First-principles data

Q: What does r2SCAN+rVV10 give for cubic ZnGa2O4 (110) with a cubic La2O3 (110) overlayer?
A: The work per unit area to separate the interface into two free surfaces is 1.36 J/m^2, the minimum distance across the interface d_min is 1.86 Å and the interface dipole potential step ΔV is -2.18 eV.

Task: estimate the r2SCAN+rVV10 result for monoclinic ScNbO4 (010) with an orthorhombic MgSiN2 (010) overlayer.
Answer: work per unit area to separate the interface into two free surfaces 2.17 J/m^2, minimum distance across the interface d_min 1.77 Å and interface dipole potential step ΔV 0.563 eV

Q: What does r2SCAN+rVV10 give for NaCl-type PaN (100) with a monoclinic TaAs2 (20-1) overlayer?
A: The work per unit area to separate the interface into two free surfaces is 2.76 J/m^2, the minimum distance across the interface d_min is 2.99 Å and the CPD is 2.36 eV.

Task: estimate the r2SCAN+rVV10 result for HfO2 (001) (Pbca) with a cubic BaSe (100) overlayer.
Answer: work per unit area to separate the interface into two free surfaces 0.948 J/m^2, minimum distance across the interface d_min 2.58 Å and interface dipole potential step ΔV -2.09 eV

Q: What does r2SCAN+rVV10 give for tetragonal CuInSe2 (110) with a hexagonal WS2 (0001) overlayer?
A: The work per unit area to separate the interface into two free surfaces is 0.237 J/m^2, the minimum distance across the interface d_min is 3.28 Å and the interface dipole potential step ΔV is -0.0426 eV.

Task: estimate the r2SCAN+rVV10 result for P-6m2 WN(10-10) on Fd-3m Co3O4(100), fit 2 (remark: this method failed a lab check: work of separation).
Answer: work per unit area to separate the interface into two free surfaces 2.44 J/m^2

Q: What does r2SCAN+rVV10 give for 2L-NiBr2?
A: The energy per unit area required to separate the layers is 0.220 J/m^2, the shear stiffness per unit area is 10.5 GPa/nm and the interlayer gap d_gap (nucleus to nucleus) is 3.30 Å.

Q: What does r2SCAN+rVV10 give for Pm-3m Ni3Ge(100) on P21/c Bi2O3(10-1) (remark: this method failed a lab check: work of separation)?
A: The work per unit area to separate the interface into two free surfaces is 1.30 J/m^2.

Task: estimate the r2SCAN+rVV10 result for hexagonal ZnO (10-10) with a cubic Ag2O (100) overlayer.
Answer: work per unit area to separate the interface into two free surfaces 1.45 J/m^2, minimum distance across the interface d_min 1.93 Å and interface dipole potential step ΔV -0.384 eV

Q: What does r2SCAN+rVV10 give for 3C-Ag (100) with a hexagonal Nb3Te4 (10-10) overlayer?
A: The work per unit area to separate the interface into two free surfaces is 1.22 J/m^2, the minimum distance across the interface d_min is 2.74 Å and the CPD is -0.772 eV.

Q: What does r2SCAN+rVV10 give for tetragonal MnAl (001) with a face-centered cubic Al (100) overlayer?
A: The work per unit area to separate the interface into two free surfaces is 4.10 J/m^2, the minimum distance across the interface d_min is 2.64 Å and the CPD is 0.526 eV.

Q: What does r2SCAN+rVV10 give for tetragonal CdSnAs2 (110) with a tetragonal HgI2 (001) overlayer, lattice match 2?
A: The work per unit area to separate the interface into two free surfaces is 0.359 J/m^2, the minimum distance across the interface d_min is 2.49 Å and the interface dipole potential step ΔV is -0.165 eV.

Q: What does r2SCAN+rVV10 give for trigonal SrMg2As2 (0001) with a rhombohedral Bi (0001) overlayer, lattice match 2 (remark: this method failed a lab check: work of separation)?
A: The work per unit area to separate the interface into two free surfaces is 0.427 J/m^2.

Task: estimate the r2SCAN+rVV10 result for tetragonal Pr2O2Te (101) with a Nowotny–Juza LiZnP (110) overlayer, lattice match 2.
Answer: work per unit area to separate the interface into two free surfaces 1.00 J/m^2, minimum distance across the interface d_min 1.86 Å and interface dipole potential step ΔV 2.04 eV

Task: estimate the r2SCAN+rVV10 result for Fm-3m AgCl(100) on P21/c Ba2TiO4(001).
Answer: work per unit area to separate the interface into two free surfaces 0.774 J/m^2, minimum distance across the interface d_min 2.23 Å and interface dipole potential step ΔV 2.25 eV

Q: What does r2SCAN+rVV10 give for orthorhombic La2TiO5 (100) with a 3C-Ag (110) overlayer (remark: this method failed a lab check: work of separation)?
A: The work per unit area to separate the interface into two free surfaces is 1.05 J/m^2.

Q: What does r2SCAN+rVV10 give for hexagonal WSe2 (0001) with a cubic RbH (100) overlayer?
A: The work per unit area to separate the interface into two free surfaces is 0.267 J/m^2, the minimum distance across the interface d_min is 3.59 Å and the interface dipole potential step ΔV is -0.719 eV.

Task: estimate the r2SCAN+rVV10 result for Cmcm ZrGe2(010) on Fm-3m Co(100).
Answer: work per unit area to separate the interface into two free surfaces 3.43 J/m^2, minimum distance across the interface d_min 2.35 Å and CPD 0.537 eV

Task: estimate the r2SCAN+rVV10 result for Fm-3m Ar(100) on Fd-3m Si(100), fit 2.
Answer: work per unit area to separate the interface into two free surfaces 0.0935 J/m^2, minimum distance across the interface d_min 3.54 Å and interface dipole potential step ΔV -0.233 eV

Q: What does r2SCAN+rVV10 give for P63/mmc K3As(0001) on F-43m GaAs(110)?
A: The work per unit area to separate the interface into two free surfaces is 0.349 J/m^2, the minimum distance across the interface d_min is 3.16 Å and the interface dipole potential step ΔV is -1.86 eV.

Q: What does r2SCAN+rVV10 give for cubic Mg3P2 (100) with a rock-salt NbN (100) overlayer (remark: this method failed a lab check: work of separation)?
A: The work per unit area to separate the interface into two free surfaces is 1.03 J/m^2.

Task: estimate the r2SCAN+rVV10 result for body-centered tetragonal Pa (110) with a body-centered cubic Na (110) overlayer.
Answer: work per unit area to separate the interface into two free surfaces 1.03 J/m^2, minimum distance across the interface d_min 3.44 Å and CPD -0.716 eV

Task: estimate the r2SCAN+rVV10 result for orthorhombic Ca2Ge (100) with a rhombohedral SnSb2Te4 (0001) overlayer.
Answer: work per unit area to separate the interface into two free surfaces 1.27 J/m^2, minimum distance across the interface d_min 2.69 Å and interface dipole potential step ΔV 2.15 eV

Q: What does r2SCAN+rVV10 give for tetragonal Ca4As2O (001) with a cubic SnF3 (100) overlayer?
A: The work per unit area to separate the interface into two free surfaces is 1.83 J/m^2, the minimum distance across the interface d_min is 2.19 Å and the interface dipole potential step ΔV is 1.17 eV.